Calculations on C at the asymmetric 22° grain boundary (10 -9 -1 7)/(5 -11 6 7) in hcp Ru (lowest arrangement found, 3.37 solute atoms per nm²) with r²SCAN yield a d_min(C-Ru) of 1.98 Å, an average net Bader charge per C solute atom of -0.80 e and a mean Voronoi cell volume of solute C of 10.1 Å³. Calculations on the aqueous cleavage of the Si-Si bond of SiH2(OH)-Si(SiH3)(GeH3)2 (a cluster model of SiGe) by OH⁻ (3 further explicit waters, etchant at 1 mol/L, direct path with no adduct) with r2SCAN-D4/SMD//B3LYP-D4 (remark: this method missed its lab check) yield a Gibbs free energy of the reactant complex relative to the separated reactants at 25 °C of -15.9 kJ mol⁻¹, a Gibbs energy change ΔG at 25 °C on going from the separate reactants to the first transition state (in which Si–O forms, Si–Si breaks and H is transferred) of 51.7 kJ mol⁻¹, a relative free energy of the post-cleavage intermediate carrying a new group on its center (25 °C, sum of isolated reactants set to zero) of -36.2 kJ mol⁻¹, a free energy of the hydrogen-transfer transition state TS2 with respect to the isolated reactants at 25 °C of -28.9 kJ mol⁻¹ and a G_rel of the product complex (25 °C, reference: infinitely separated reactants) of -87.9 kJ mol⁻¹. Calculations on gaseous PMe2(NHMe) (name: dimethyl(methylamino)phosphine) with CCSD(T)//ωB97X-D3(BJ) (remark: not checked against measurements) yield a VIE of 8.60 eV and an AIE of 7.38 eV. With r2SCAN with semicore states, we obtain for an O atom (bonded to 1 In and 2 Zn at 2.00 to 2.05 Å) in a-InGaZnO (In:Ga:Zn = 5:1:6) (non-defective cell, melt-quench realization 4) (remark: such values missed their lab check; a learned potential made the glass) a NQCC C_Q for ¹⁷O of -4.00 MHz. Calculations on a free-standing α-Al2O3(0001) slab (corundum, R-3c) with 8 cation layers (O exchanged for NH on both surfaces at 1 per 20 Å² each, indexed to lattice parameters 4.8, 4.8 and 13.0 Å) with r2SCAN+rVV10 (remark: the same calculation in HSE06 missed its lab check; sensitive to the arrangement of H; the k-mesh can miss a band edge) yield an E_vac − E_VBM(bulk) averaged over both surfaces of 6.37 eV. Calculations on the reaction C4H10N* → C4H9N + H* at a full inhibitor layer of butylamine (bound by BuNH2 → C4H10N* + ½ H2; 5.9 per nm²) on bare Mo(110) (1.54 nm² cell) with optB88-vdW//r2SCAN+rVV10 (remark: r2SCAN+rVV10 missed its lab check on layers' densities and losses; a lower path may exist) yield a reaction barrier of 1.03 eV. With scalar-relativistic CCSD(T), we obtain for an isolated pair of neutral Al and Ti atoms (lowest electronic state found, relative to the separate atoms) (remark: not checked against measurements) an interaction energy at a separation of 1.2 Å of 29.62 eV, an interaction energy at a separation of 1.3 Å of 19.49 eV, an interaction energy at a separation of 1.4 Å of 13.06 eV, an interaction energy at a separation of 1.5 Å of 8.686 eV, an interaction energy at a separation of 1.6 Å of 5.852 eV and an interaction energy at a separation of 1.8 Å of 2.450 eV. Calculations on an isolated pair of neutral F and As atoms (lowest electronic state found, head-on collision, by centre-of-mass energy) with scalar-relativistic ωB97M-V (remark: not checked against measurements) yield a r_min(E = 1 eV) of 1.332 Å, a r_min(E = 3 eV) of 1.286 Å, a r_min(E = 10 eV) of 1.182 Å, a r_min(E = 30 eV) of 1.036 Å, a r_min(E = 100 eV) of 0.837 Å and a r_min(E = 300 eV) of 0.627 Å. With r2SCAN+rVV10, we obtain for a full inhibitor layer of phenol (bound by phenol → C6H5O* + ½ H2) on bare copper(111) (supercell area 1.48 nm², surface density 4.7 molecules per nm²) (remark: the full layer is bonded otherwise than a lone molecule) a maximum gap diameter in the layer after loss of its most weakly bound molecule of 2.6 Å, a fractional coverage based on van der Waals radii of 0.94, a largest gap diameter of 1.5 Å and an average height of each molecule's highest atom above the surface of 6.6 Å. Calculations on a freestanding (110)-oriented nonpolar Pbcn HfO2 thin film with a thickness of 4 cation layers (indexed with a = 4.9 Å, b = 5.7 Å, c = 5.2 Å, coverage of 2 H2O per 39 Å² on each surface) with one-shot HSE06 on r2SCAN+rVV10 orbitals and geometries (remark: not checked against measurements; sensitive to the arrangement of H) yield a shift in bulk-based ionization potential from the bare-slab value (averaged over both surfaces) of 0.32 eV. With DFT-LDA, we obtain for wurtzite GaN with Lu on 8.33% of the cation sites ((0001) film at -1% biaxial strain, one quasi-random Ga44Lu4N48 cell, single domain) (remark: not checked against measurements) a piezoelectric coefficient e33 of 0.86 C/m2, a piezoelectric coefficient e31 of -0.57 C/m2, a piezoelectric coefficient e15 of -0.36 C/m2 and an effective piezoelectric stress coefficient e31,f of a clamped film of -0.84 C/m2. Calculations on EtSH adsorbed on bare Si(100), with buckled dimers (p(2×2)) (coverage 0.85 per nm², reacted: split into C2H5S (on Si) and H (on Si), 1 S-H bond opened) with RPBE-D3//r2SCAN+rVV10 (remark: the same calculation in r2SCAN+rVV10 missed its lab check; other products may be lower) yield a reactive chemisorption energy, gas-phase reference (negative = exothermic) of -2.39 eV. With HSE, we obtain for wurtzite AlN co-doped with Sr (4.17% of cation sites) and Ge (4.17% of cation sites) (fully relaxed, single Al44Sr2Ge2N48 SQS) (remark: this method missed its lab check) a calculated electronic band gap (counting any defect levels) of 4.5 eV. With r2SCAN+rVV10, we obtain for O-covered Al(100) at a coverage of 6.3 O atoms/nm², starting from the clean surface (surface unit cell of 1.27 nm²) (remark: a rebuilt layer, which a real surface needn't reach; this method missed its lab check on level shifts) a work function Φ of 3.96 eV and a Δφ vs. the unmodified surface of -0.46 eV. Calculations on isolated Bi atom on defective free-standing ML 1H-MoTe2 (one V_Te, upper Te sublayer) (adsorbed state for incidence from below) with r2SCAN+rVV10 yield a net Bader charge of Bi of 0.25 e, a Hirshfeld atomic spin moment, Bi of 1.80 μB, a net magnetic moment (spin) of 1 μB and a nearest-neighbour Bi–Te distance of 2.92 Å. With PBEsol on rescaled r2SCAN geometries, we obtain for a freestanding 0.67-nm-thick (110)-oriented thin film of tungsten (space group Im-3m) (3 atomic planes, ordered array of 7 H adatoms per nm² on the upper surface, at 300 K, current flow in the [1-1-1] direction) (remark: not checked against measurements) a ballistic conductance per unit width at E − E_F = -0.2 eV of 11.5 G₀/nm, a ballistic conductance per unit width at E − E_F = -0.1 eV of 10.7 G₀/nm, a ballistic conductance per unit width at E − E_F = +0.1 eV of 10.9 G₀/nm and a ballistic conductance per unit width at E − E_F = +0.2 eV of 11.0 G₀/nm. Calculations on the wet-etch step in which aqueous F⁻ breaks the Si-O bond of SiH(OSiH3)2-OSiH3 (a cluster representing HSQ) (associative pathway, 3 additional explicit waters, etchant concentration 1 mol/L) with LC-ωPBE-D3(BJ)/SMD//B3LYP-D4 (remark: this method missed its lab check) yield a free energy of activation ΔG_act (25 °C, max. rise from reactants or any prior minimum) of 77.4 kJ mol⁻¹ and a log10 of the Eyring rate constant per bond (s⁻¹) at 25 °C and 1 M etchant of -0.8. Calculations on the reaction H* + H* → H2(g) (recombinative desorption) at two bonded surface atoms (Ge-H and Ge-H) on H-terminated Si(110) (surface cell area 1.25 nm²) with transition-state theory on HSE06-D3(BJ)//r2SCAN+rVV10 with a ωB97M-V cluster correction (remark: r2SCAN+rVV10 missed its lab check on barriers; a higher saddle may lie on the way; other bonds change too; the surface rearranged as it relaxed) yield a log10 of the rate constant in s⁻¹ at 400 °C of -5.8, a log10 of the rate constant in s⁻¹ at 600 °C of -1.3, a log10 of the rate constant in s⁻¹ at 800 °C of 1.5 and a log10 of the rate constant in s⁻¹ at 1000 °C of 3.5. Calculations on the P interstitial (P_i) in CdI2-type hafnium disulfide with r2SCAN+rVV10 yield a nearest-neighbor P-S distance (charge state -1) of 2.09 Å. With r2SCAN+rVV10 on rescaled rev-vdW-DF2 geometries, we obtain for substitutional Ga at the Ir site 0.8 Å below the Si-terminated IrSi(011) surface (shortest axis b, longest axis c, gallium relaxes out of the lattice site) (remark: the same calculation in rev-vdW-DF2 missed its lab check on pure metals) a substitution energy of Ga for Ir (Ga referenced to gas-phase GaH3 minus 3/2 H2, Ir to solid Ir) of -0.89 eV. Calculations on the gas-phase dissociation Y(SH)2 → Y(SH) + SH with B2GP-PLYP-D3(BJ)//ωB97X-D3(BJ) (remark: not checked against measurements) yield a 0 K bond dissociation energy of 3.64 eV. Calculations on a surface O atom (bonded to H and Si, and to Hf of the adsorbate; level with the adsorbate-free surface's top heavy atom) beside the adsorbed product of the step Hf-O-H* + HfCl4 → Hf-O-HfCl3* + HCl (earlier: HfCl4 binds at O-H and loses Cl as HCl, then H2O replaces the grafted group's Cl with OH, releasing HCl (three times)) on α-cristobalite SiO2(101) slab with single (Q3) silanols at a coverage of 4.9 nm⁻² (adsorbed at an areal density of 0.61/nm²) with PBEsol ΔSCF on r2SCAN+rVV10 geometries (remark: its lab check passed, but had no case like this; the product may have lower forms) yield an O 1s core ionization energy (relative to the vacuum level of the surface with no adsorbate, calibrated using one experimental peak) of 539.72 eV and an O 1s chemical shift referenced to the substrate's own O 1s line of 1.78 eV. Calculations on aluminum-doped tetragonal Hf0.5Zr0.5O2 (space group P42/nmc) with Al on 6.25% of its cation sites and compensating vacancies on 1.56% of its O sites (+1% biaxial strain relative to the polar phase's (111) plane, lowest-energy orientation for this phase, one Hf15Zr15Al2O63 SQS cell) with r²SCAN (remark: not checked against measurements; the tetragonal cell is distorted, and is tetragonal only on average) yield a shortest axis of the pseudocubic unit cell of 5.067 Å, an intermediate pseudocubic lattice constant of 5.071 Å and a long-axis lattice parameter of the pseudocubic cell of 5.224 Å. With r²SCAN, we obtain for an In atom (bonded to 5 O; 3.83 Å from the defect) at an O vacancy holding one H (charge +1; as H on metal; the missing O was bonded to 1 In and 2 Ga; nearest metals Ga at 1.7 Å, In at 2.2 Å, Ga at 2.8 Å, In at 3.4 Å and Ga at 3.6 Å) in amorphous ternary oxide containing indium and gallium in a mole ratio of 1 to 1 (remark: such values missed their lab check, which had only other elements; a learned potential made the glass; includes a lasting rearrangement of the glass) a ¹¹⁵In NMR quadrupolar coupling parameter C_Q of -301 MHz and an asymmetry parameter η of the electric field gradient tensor of 0.35. Calculations on the aqueous cleavage of the Si-Si bond of SiH(OH)-SiH2 in the ring SiH(OH)(SiH2)3 (a cluster model of amorphous silicon) by OH⁻ (associative pathway, 3 additional explicit waters, etchant concentration 1 mol/L) with PBE0-D3(BJ)/SMD//B3LYP-D4 (remark: this method missed its lab check) yield a Gibbs free energy of the reactant complex relative to the separated reactants at 25 °C of -19.2 kJ mol⁻¹, a G_rel of the 1st TS (forming Si–O bond, 25 °C, zero at separated reactants) of 36.9 kJ mol⁻¹, a free energy of intermediate 1 (adduct) at 25 °C with respect to the separated reactants of -4.3 kJ mol⁻¹, a G_rel of the second TS (Si–Si bond rupture, 25 °C, zero at the isolated reactants) of -0.3 kJ mol⁻¹, a Gibbs energy of the 2nd intermediate with respect to the infinitely separated reactants at 25 °C (bond ruptured, new group attached to the centre) of -57.0 kJ mol⁻¹ and a free energy of the third transition state (2 hydrogen transfers) relative to the isolated reactants at 25 °C of -41.6 kJ mol⁻¹. With harmonic transition-state theory on RPBE//rev-vdW-DF2, we obtain for the surface reaction CHCHCH* → CHCHC* + H* on the Ni-terminated δ-Ni2Si(100) surface (axes b < a < c) a decadic logarithm of the forward rate coefficient in s⁻¹ at 200 °C of 6.0, a decadic logarithm of the forward rate coefficient in s⁻¹ at 300 °C of 7.2, a decadic logarithm of the forward rate coefficient in s⁻¹ at 400 °C of 8.2 and a log10 of the reverse rate coefficient in s⁻¹ per surface site at 300 °C, for unit coverages of the reacting species of 8.9. Calculations on Al-terminated C2/m CuAl(001) with one adsorbed H atom per cell (cut with its top layer 0.22 Å above the next (Al) layer, termination variant 1, 146 Å² surface cell, cell with β = 125°) with PBEsol + Boltzmann transport (remark: the same calculation in r2SCAN missed its lab check on pure metals; the bare face reconstructs in this cell; includes a change of the whole surface's reconstruction) yield a complement of the specularity parameter, 1 - p (0 for specular scattering) of 0.583, a Δρ·d per surface, thick-film limit, averaged over current directions of 13.53 μΩ cm nm, a Δρ·d per surface, thick-film limit, I ∥ [010] of 9.81 μΩ cm nm, a Δρ·d per surface, thick-film limit, I ∥ [100] of 17.23 μΩ cm nm, a per-defect diffuse scattering cross section of 3.7 Å² and an increase in ρt over the clean surface, normalized to 1 defect per nm² of 0.85 μΩ cm nm. Calculations on Si-substituted GaAs (F-43m, As-site dopant fraction 6.25%, dopant concentration 1.4×10²¹ cm⁻³) (periodic dopants in charge state q = 0, undoped lattice parameters from r2SCAN, w/o SOC) with HSE06 on r2SCAN geometries (remark: not checked against measurements) yield an E_VBM − E_F of the pure host at equal hole concentration with a homogeneous compensating background charge of 0.358 eV. Calculations on the gas-phase dissociation IrCp(CO)(OH2)⁺ → IrCp(OH2)⁺ + CO with ωB97M-V//ωB97X-D3(BJ) (remark: not checked against measurements; far from the other functionals) yield an energy change on dissociation at 0 K of 2.21 eV. With r2SCAN+rVV10, we obtain for wurtzite ZnO with Mg on 50% of the cation sites ((0001) film at -3% biaxial strain, one quasi-random Zn24Mg24O48 cell) (remark: not checked against measurements) a kt² of 6.9 %. With ωB97M-V/SMD//B3LYP-D4, we obtain for the aqueous cleavage of the Si-H bond of Si(OSiH3)3-H (a cluster model of silicon's native oxide) by water (helped by HF) (3 further explicit waters, etchant at 1 mol/L, associative path) (remark: this method missed its lab check) a gas-phase electronic contribution to the activation free energy at 25 °C of 85.5 kJ mol⁻¹, an implicit solvation contribution to the free energy barrier at 25 °C of -36.5 kJ mol⁻¹, a contribution of the zero-point energy change to the free energy of activation at 25 °C of 2.6 kJ mol⁻¹, a thermal enthalpy component of the free energy barrier at 25 °C of -4.1 kJ mol⁻¹ and a −TΔS‡ at 25 °C of 67.2 kJ mol⁻¹. With r2SCAN+rVV10, we obtain for wurtzite AlN with Ca on 2.08% of the cation sites and O on 2.08% of the anion sites (stress-free, one quasi-random Al47CaN47O cell) a mean BEC of O perpendicular to c of -2.18 e and an average Born effective charge of O, ∥ c of -2.45 e.